DFT results

r2SCAN on HSE06 geometries predicts that the oxygen-oxygen pair (O_C–O_C) in diamond (carbon) (charge +1, spin 1/2, about Cs symmetry, nucleus: C with 4 C at 1.54 to 1.55 Å, 2.51 Å from the atom with the most spin, mean of 2 alike) has a net spin on the atom (in its Voronoi cell) of 0.011 electrons.
PBEsol on HSE06 geometries predicts that substitutional technetium on the silicon site (Tc_Si) in beta-silicon nitride (space group No. 176) (charge 0, spin 1/2, about Cs symmetry, nucleus: Si with 4 N at 1.71 to 1.75 Å, 3.27 Å from the atom with the most spin, mean of 2 alike) has a net spin on the atom (in its Voronoi cell) of 0.007 electrons.
r2SCAN on HSE06 geometries predicts that the aluminum-yttrium pair (Al_Hf–Y_Hf) in monoclinic hafnium oxide (charge -1, spin 1/2, about C1 symmetry, nucleus: Y with 7 O at 2.14 to 2.53 Å, part of the defect, 2.53 Å from the atom with the most spin) (remark: this charge is never the stable one) has a net spin on the atom (in its Voronoi cell) of 0.009 electrons.
r2SCAN on HSE06 geometries predicts that P on Si's site next to a vacancy of Si in 3C-SiC (space group F-43m) (3C polytype, charge 0, spin 3/2, about Cs symmetry, nucleus: Si with 4 C at 1.83 to 1.92 Å, 4.91 Å from the atom with the most spin, mean of 2 alike) has a net spin on the atom (in its Voronoi cell) of 0.005 electrons.
r2SCAN on HSE06 geometries predicts that the aluminum-vacancy pair (Al_Zr–V_O) in monoclinic zirconia (space group No. 14) (charge 0, spin 1/2, on the O site with 3 Zr at a mean 2.09 Å, about C1 symmetry, nucleus: Zr with 6 O at 2.04 to 2.29 Å, 3.45 Å from the atom with the most spin) has a net spin on the atom (in its Voronoi cell) of 0.253 electrons.
HSE predicts that substitutional selenium on the silicon site (Se_Si) in zinc-blende GeSi (an ordered alloy, charge +1, spin 1/2, about Td symmetry, nucleus: Ge with 3 Si at 2.38 to 2.39 Å and 1 Se at 2.60 Å, with the most spin, mean of 4 alike) has a net spin on the atom (in its Voronoi cell) of 0.126 electrons, a net s spin on the atom (in its PAW sphere) of 0.005 electrons and a net p spin on the atom (in its PAW sphere) of 0.061 electrons.
PBEsol on HSE06 geometries gives the tellurium-hydrogen pair (Te_P–H_i) in zinc-blende gallium phosphide (space group No. 216) (charge +1, spin 1/2, about Cs symmetry, nucleus: P with 4 Ga at 2.36 Å, 2.36 Å from the atom with the most spin) (remark: this charge is never the stable one) a net spin on the atom (in its Voronoi cell) of 0.040 electrons.
PBEsol on HSE06 geometries predicts that substitutional iridium on the titanium site (Ir_Ti) in rutile titanium dioxide (charge +2, spin 3/2, about D2h symmetry, nucleus: Ti with 6 O at 1.86 to 2.06 Å, 3.06 Å from the atom with the most spin, mean of 2 alike) has a net spin on the atom (in its Voronoi cell) of 0.011 electrons.